| Compound | Space group | Case | Method | Average nearest-neighbor distance ⟨d_NN⟩ [Å] | ⟨d⟩ from the W site to its 14 NNs [Å] |
|---|---|---|---|---|---|
| W-Ru-Co compound W₄Ru₃Co | I4/mmm | cell parameters taken from Ta₄Ru₃Co | DFT-r2SCAN | 2.612 | 2.907 |